Computed values

A 2D slab of SnS₂ was studied in DFT (LDA) (remark: doubtful: it includes the strain energy of another functional's geometry), where its enthalpy of formation equals -0.46 eV per atom. AlTaTi₂C₂ (P6₃/mmc, no. 194) was studied in PET-OMat-S (machine-learned potential), where its enthalpy of formation equals -0.78 eV per atom. MgLaScO4 (P4/nmm) (2 + 2 superlattice) was studied in MACE-MPA-0 (machine-learned potential), where its enthalpy of formation equals -3.14 eV per atom. Within PET-OMAD-S (machine-learned potential), PtSnPd₂Te₄ (P1̄, no. 2) (m/n superlattice, m = 2, n = 2) is found to have an enthalpy of formation of -0.26 eV per atom. PdNiPt₂Ge₂Si₂ (Pm, no. 6) (m/n superlattice, m = 2, n = 2) was studied in DFT-PBEsol, where its enthalpy of formation equals -0.57 eV per atom. Cd₂AsCl (P3m1, no. 156) was studied in PET-MAD-S 1.6 (machine-learned potential), where its enthalpy of formation equals -0.52 eV per atom. Within PET-OMat-S (machine-learned potential), LiSbS₃ (R3c, no. 161) is found to have an enthalpy of formation of -0.35 eV per atom. Within DFT-r2SCAN, ScBiO₃ (R3m, no. 160) (remark: doubtful: it includes the strain energy of another functional's geometry) is found to have an enthalpy of formation of -2.56 eV per atom. ordered Si₀.₅Ge₀.₅C₃ (P4̄m2, no. 115) (m/n superlattice, m = 1, n = 1) was studied in DFT-r2SCAN, where its enthalpy of formation equals 0.63 eV per atom. A 2D slab of InAuSe₂ was studied in DFT (LDA) (remark: doubtful: it includes the strain energy of another functional's geometry), where its enthalpy of formation equals -0.14 eV per atom. MnP-type PdSi (Pnma) was studied in DFT-r2SCAN, where its enthalpy of formation equals -0.51 eV per atom. Experiment gives it a formation enthalpy of -57.8 kJ/mol, or -0.3 eV/atom. SnZrGeSiO₈ (Pm, no. 6) (m/n superlattice, m = 1, n = 1) was studied in DFT-r2SCAN (remark: doubtful: it includes the strain energy of another functional's geometry), where its enthalpy of formation equals -2.48 eV per atom. Within PBE+D3(BJ), Zn4SeSTe2 (P3m1) (1 + 1 superlattice) is found to have an enthalpy of formation of -0.51 eV per atom. Mo₄Nb₂WNi (P4/nmm, no. 129) (m/n superlattice, m = 2, n = 2) was studied in DFT-PBE, where its enthalpy of formation equals 0.08 eV per atom. Ru₂NbSc (Fm3̄m, no. 225) was studied in DFT-PBEsol, where its enthalpy of formation equals -0.52 eV per atom. BaAsBr (Cc) was studied in SevenNet-l3i5 (machine-learned potential), where its enthalpy of formation equals -1.08 eV per atom. Within SCAN, WN (P63/mmc) (remark: doubtful: it includes the strain energy of another functional's geometry) is found to have an enthalpy of formation of -0.16 eV per atom. Experiment gives WN (δ, WC-type, P-6m2) a formation enthalpy of -24.5 kJ/mol (298 K). VHfCN (P4/mmm, no. 123) was studied in SCAN (remark: doubtful: it includes the strain energy of another functional's geometry), where its enthalpy of formation equals -1.06 eV per atom. Mg₃CdSe₂S₂ (Cm, no. 8) (m/n superlattice, m = 1, n = 1) was studied in DFT-r2SCAN, where its enthalpy of formation equals -1.36 eV per atom. Within DFT-PBE, AgCoFe₂ (Pmmm, no. 47) is found to have an enthalpy of formation of 0.23 eV per atom. Cd3HgSeSTe2 (P3m1) (2 + 2 superlattice) was studied in DFT-PBEsol, where its enthalpy of formation equals -0.38 eV per atom. Within PET-MAD-S 1.6 (machine-learned potential), Cd4AsPCl2 (Pm) (1 + 1 superlattice) is found to have an enthalpy of formation of -0.52 eV per atom. WNbS₂Se₂ (Pm, no. 6) was studied in rev-vdW-DF2 (remark: doubtful: it includes the strain energy of another functional's geometry), where its enthalpy of formation equals -0.89 eV per atom. AsSI (Pnma, no. 62) was studied in rev-vdW-DF2, where its enthalpy of formation equals -0.38 eV per atom.